First-principles data

ordered CdSn0.5Si0.5As2 (I-4, tetragonal), (100) surface plane, 9.0 Å slab; HSE06 hybrid DFT; surface energy per unit area 0.7 J m-2
TlAsTe2 (R3m), (11-20) surface, 6.2 Å film; HSE03 (remark: doubtful: it includes the strain energy of another functional's geometry); surface energy per unit area 0.2 J m-2
Sc2RhZn (Fm-3m), (110) surface, 11.5 Å film; optB86b-vdW (remark: doubtful: it includes the strain energy of another functional's geometry); surface energy per unit area 1.5 J m-2
AuBaSn (P6_3/mmc, hexagonal), (11-20) surface plane, 9.4 Å slab; HSE06 hybrid DFT (remark: doubtful: it includes the strain energy of another functional's geometry); surface energy per unit area 0.7 J m-2
MoPd3 (R-3m), (11-20) surface, 4.1 Å film; PET-OMat-S (machine-learned potential); surface energy per unit area 1.7 J m-2
MgSnP (R-3m), (10-11) surface, 7.6 Å film; r2SCAN meta-GGA; surface energy per unit area 0.7 J m-2
TlNO2 (P3121), (10-10) surface, 6.4 Å film; HSE06 hybrid DFT; surface energy per unit area 0.1 J m-2
C4Ti2VW (R3m, rhombohedral), (11-20) surface plane, 6.0 Å slab; SOGGA (remark: doubtful: it includes the strain energy of another functional's geometry); surface energy per unit area 3.5 J m-2
Pd3Ta (P2_1/m, monoclinic), (001) surface plane, 9.0 Å slab; EAM (force field); surface energy per unit area 1.4 J m-2
CoIr2Sc3 (P-3m1, trigonal), (10-10) surface plane, 7.7 Å slab; MACE-MPA-0 (machine-learned potential); surface energy per unit area 1.8 J m-2
AuCaSrZn (Amm2, orthorhombic), (010) surface plane, 4.3 Å slab; PET-OMAD-S (machine-learned potential); surface energy per unit area 0.5 J m-2
HfMo2N3 (P6_322, hexagonal), (10-10) surface plane, 13.0 Å slab; HISS (remark: doubtful: it includes the strain energy of another functional's geometry); surface energy per unit area 2.6 J m-2
Ce3Rh2 (R-3, rhombohedral), (0001) surface plane, 10.6 Å slab; MACE-MPA-0 (machine-learned potential); surface energy per unit area 0.9 J m-2
Pd6Ge2Sb (P-62m), (10-10) surface, 12.3 Å film; HSE03 (remark: doubtful: it includes the strain energy of another functional's geometry); surface energy per unit area 1.3 J m-2
BaO6Ru2 (Pbam, orthorhombic), (100) surface plane, 9.0 Å slab; r2SCAN meta-GGA; surface energy per unit area 0.9 J m-2
Ca2Pd (P-62m, hexagonal), (10-10) surface plane, 13.6 Å slab; DFT-LDA (remark: doubtful: it includes the strain energy of another functional's geometry); surface energy per unit area 0.7 J m-2